Simulation summary

crystal	space group	case	method	electron affinity (EA) [eV]
TiCa<sub>4</sub>N<sub>4</sub>	P-1	(101) slab, terminated by Ca over CaN, from the bulk band edges	HSE06	-0.14